Relaxed structures from a DFT study of interstitial H at the coincidence interface of Al3Sc(111) with O-terminated α-quartz SiO2(0001)

They can include metastable forms and reference structures, such as a clean host or a free molecule. Learned potentials proposed many of the starting structures, and made any amorphous part.

A slab (Al60HO48Sc20Si20, net moment 1.6 μB), relaxed in r2SCAN with the first 24 atoms held:
149
Lattice="8.6688 5.0049 0 -8.6688 5.0049 0 0 0 38.53" pbc="T T F"
Si -1.861 3.516 15.063
Si -6.321 6.066 15.087
Si 2.376 6.011 15.206
Si -1.43 8.113 15.268
O 2.099 2.583 15.479
O -2.145 4.993 15.578
O 1.904 7.372 15.944
O 7.324 4.431 16.205
O -1.459 2.54 16.318
O -6.461 5.19 16.513
O -0.917 7.055 16.489
O 2.559 5.065 16.567
Al 2.22 3.282 17.142
Al -2.137 5.674 17.226
Al 2.312 8.431 17.369
Sc 6.624 5.895 17.591
Al -0.446 3.307 17.721
Sc 0.767 5.935 17.681
Al -0.732 8.459 17.805
Al 0.95 0.931 17.948
Al -3.807 3.241 17.94
Al 5.022 3.236 17.925
Al 3.835 5.717 17.895
Sc -4.898 5.806 17.953
O -3.625 6.891 6.498
O 5.612 6.522 6.591
O 0.318 4.586 6.687
O 1.129 9.075 6.746
O 3.016 3.187 7.561
O 6.408 5.556 7.61
O 1.834 8.017 7.742
Si -4.37 7.159 7.885
O 1.749 2.62 8.005
Si 0.679 3.915 8.088
Si 5.176 6.474 8.148
Si 0.674 9.011 8.296
O 3.815 5.805 8.624
O -4.994 5.879 8.666
O -0.739 8.431 8.749
O -0.551 3.214 8.884
O -3.35 7.868 8.943
O 1.303 5.028 9.096
O -3.14 2.674 9.157
O -7.523 5.137 9.35
Si 2.665 5.577 9.722
Si -2.021 8.301 9.711
Si -6.056 5.649 9.84
Si -1.787 3.174 9.891
O 2.302 6.987 10.439
O -2.106 4.619 10.54
O 6.357 4.719 10.456
O 2.458 1.956 10.778
O -5.456 4.478 10.8
O 3.226 4.53 10.846
O -1.648 7.219 10.864
O -1.451 2.135 11.103
Si 2.853 8.082 11.474
Si 6.971 5.641 11.628
Si -1.724 5.783 11.574
Si 2.835 3.216 11.694
O 8.357 4.976 12.12
O 4.176 7.495 12.188
O -0.291 5.447 12.254
O 1.542 3.552 12.6
O 1.725 8.306 12.62
O 4.068 2.843 12.693
O -2.841 5.86 12.759
O 5.951 5.701 12.912
Si 0.579 9.247 13.228
Si 0.432 4.46 13.299
Si 4.848 6.76 13.435
Si -3.778 6.827 13.635
O -0.647 3.488 14.001
O -7.425 5.407 14.133
O -0.359 8.246 14.097
O 3.714 5.997 14.337
O -3.177 2.853 14.413
O 1.112 5.399 14.446
O -4.817 5.903 14.5
O -2.872 7.712 14.687
Sc -2.069 4.225 19.995
Al 2.332 6.656 20.021
Sc 0.825 9.115 20.047
Al -0.65 1.694 20.104
Al 0.844 4.218 20.101
Al 6.563 4.193 20.078
Al -0.626 6.668 20.102
Al 2.266 1.638 20.178
Al -4.955 4.171 20.239
Al -3.532 6.699 20.223
Al 5.187 6.652 20.173
Sc 3.682 4.13 20.253
Al -2.069 2.512 22.465
Sc 0.821 2.511 22.481
Al 3.711 2.483 22.539
Al -6.42 4.993 22.503
Al -3.508 4.986 22.506
Al -0.635 5.01 22.46
Al 2.238 5.013 22.501
Al 5.155 5.012 22.531
Al 8.045 5.015 22.473
Sc -2.064 7.526 22.486
Al 0.813 7.505 22.475
Sc 3.695 7.486 22.511
Al 0.812 0.842 24.845
Al -0.632 3.345 24.848
Sc 6.595 5.848 24.849
Al -0.625 8.351 24.848
Al -3.523 3.342 24.857
Al 2.251 3.342 24.867
Al 5.154 3.34 24.867
Sc -4.968 5.837 24.872
Al 3.703 5.846 24.878
Al -2.074 5.853 24.857
Sc 0.813 5.851 24.85
Al 2.255 8.343 24.866
Al -0.647 1.679 27.208
Al 2.258 1.673 27.222
Al -4.97 4.18 27.237
Sc -2.083 4.182 27.195
Al 0.799 4.196 27.232
Sc 3.693 4.173 27.234
Al 6.594 4.18 27.205
Al -3.525 6.681 27.224
Al -0.635 6.679 27.234
Al 2.247 6.68 27.249
Al 5.143 6.68 27.232
Sc 0.814 9.184 27.222
Sc 0.788 2.479 29.533
Al 3.696 2.533 29.619
Al -2.064 2.564 29.577
Al -6.417 4.974 29.635
Al -3.486 5.022 29.604
Al 5.093 5.038 29.596
Al 8.039 5.02 29.586
Sc 3.719 7.526 29.616
Sc -2.113 7.564 29.57
Al -0.639 5.039 29.669
Al 2.154 5.022 29.699
Al 0.771 7.47 29.724
Al 2.258 3.349 31.836
Sc -4.9 5.869 31.926
Sc 6.557 5.908 31.863
Al 2.135 8.315 31.942
Al -0.594 8.51 31.923
Al 0.871 0.759 31.989
Al 3.578 5.744 31.973
Al 5.064 3.444 32.055
H -3.751 7.077 33.058

A slab (Al60HO48Sc20Si20, net moment 1.6 μB), relaxed in r2SCAN with the first 24 atoms held:
149
Lattice="8.6688 5.0049 0 -8.6688 5.0049 0 0 0 38.53" pbc="T T F"
Si -1.861 3.516 15.063
Si -6.321 6.066 15.087
Si 2.376 6.011 15.206
Si -1.43 8.113 15.268
O 2.099 2.583 15.479
O -2.145 4.993 15.578
O 1.904 7.372 15.944
O 7.324 4.431 16.205
O -1.459 2.54 16.318
O -6.461 5.19 16.513
O -0.917 7.055 16.489
O 2.559 5.065 16.567
Al 2.22 3.282 17.142
Al -2.137 5.674 17.226
Al 2.312 8.431 17.369
Sc 6.624 5.895 17.591
Al -0.446 3.307 17.721
Sc 0.767 5.935 17.681
Al -0.732 8.459 17.805
Al 0.95 0.931 17.948
Al -3.807 3.241 17.94
Al 5.022 3.236 17.925
Al 3.835 5.717 17.895
Sc -4.898 5.806 17.953
O -3.621 6.889 6.5
O 5.612 6.521 6.591
O 0.32 4.589 6.686
O 1.129 9.071 6.746
O 3.016 3.185 7.557
O 6.411 5.557 7.608
O 1.832 8.014 7.745
Si -4.37 7.158 7.885
O 1.748 2.62 8.002
Si 0.679 3.916 8.086
Si 5.178 6.472 8.148
Si 0.672 9.01 8.296
O 3.818 5.801 8.624
O -4.996 5.878 8.664
O -0.742 8.431 8.749
O -0.552 3.216 8.881
O -3.352 7.867 8.945
O 1.305 5.027 9.096
O -3.14 2.673 9.156
O -7.524 5.137 9.349
Si 2.667 5.577 9.721
Si -2.023 8.301 9.711
Si -6.057 5.649 9.839
Si -1.786 3.174 9.889
O 2.304 6.988 10.437
O -2.106 4.619 10.539
O 6.355 4.718 10.457
O 2.456 1.957 10.775
O -5.458 4.48 10.799
O 3.226 4.53 10.847
O -1.648 7.218 10.864
O -1.449 2.134 11.1
Si 2.853 8.082 11.473
Si 6.972 5.641 11.628
Si -1.724 5.783 11.573
Si 2.835 3.215 11.694
O 8.357 4.977 12.121
O 4.175 7.497 12.188
O -0.29 5.447 12.252
O 1.542 3.551 12.601
O 1.724 8.306 12.619
O 4.069 2.84 12.692
O -2.84 5.858 12.76
O 5.951 5.704 12.912
Si 0.579 9.247 13.227
Si 0.432 4.459 13.298
Si 4.848 6.761 13.435
Si -3.778 6.826 13.635
O -0.648 3.488 14
O -7.425 5.407 14.133
O -0.358 8.246 14.097
O 3.714 5.998 14.337
O -3.178 2.854 14.414
O 1.112 5.4 14.446
O -4.817 5.902 14.5
O -2.871 7.712 14.686
Sc -2.07 4.223 19.997
Al 2.329 6.654 20.022
Sc 0.826 9.114 20.044
Al -0.648 1.695 20.105
Al 0.844 4.218 20.102
Al 6.564 4.191 20.079
Al -0.624 6.666 20.103
Al 2.266 1.639 20.18
Al -4.955 4.173 20.24
Al -3.531 6.7 20.222
Al 5.189 6.65 20.174
Sc 3.683 4.129 20.254
Al -2.066 2.51 22.465
Sc 0.819 2.512 22.488
Al 3.709 2.48 22.542
Al -6.423 4.991 22.506
Al -3.508 4.985 22.507
Al -0.638 5.006 22.463
Al 2.237 5.011 22.5
Al 5.153 5.009 22.532
Al 8.045 5.014 22.472
Sc -2.066 7.523 22.49
Al 0.813 7.502 22.466
Sc 3.696 7.482 22.508
Al -3.511 3.346 24.848
Sc 0.81 5.848 24.844
Sc 6.602 5.846 24.847
Al 2.249 8.344 24.849
Al -0.618 8.351 24.837
Al 0.812 0.852 24.854
Al -0.625 3.342 24.869
Al 2.25 3.339 24.876
Al 5.153 3.335 24.872
Sc -4.969 5.837 24.877
Al -2.072 5.847 24.865
Al 3.703 5.841 24.873
Al -0.635 1.688 27.242
Al -4.977 4.185 27.219
Sc -2.091 4.179 27.22
Sc 3.709 4.172 27.233
Al 6.606 4.172 27.199
Al -3.542 6.669 27.244
Al -0.626 6.668 27.234
Al 2.222 6.655 27.234
Al 5.165 6.677 27.204
Sc 0.813 9.187 27.197
Al 2.241 1.685 27.25
Al 0.806 4.17 27.258
Al 5.162 5.052 29.546
Sc -2.108 7.524 29.549
Sc 3.694 7.506 29.468
Al -2.059 2.583 29.635
Al -6.422 4.993 29.621
Al 8.067 5.004 29.592
Sc 0.814 2.483 29.689
Al 3.698 2.559 29.663
Al -3.485 4.993 29.667
Al -0.578 5.028 29.66
Al 2.224 5.026 29.711
Al 0.789 7.479 29.672
Al -0.622 8.403 31.847
Al 3.812 5.894 31.863
Sc 6.662 5.936 31.92
Al 2.245 8.316 31.882
Al 0.854 0.597 32.04
Al -3.646 3.33 32.048
Al 5.155 3.48 31.959
Sc -4.944 5.892 31.968
H -4.144 7.395 33.071
